Computed values

CBrN (space group R3m, No. 160) by r²SCAN+rVV10 => theoretical smallest direct gap 5.567 eV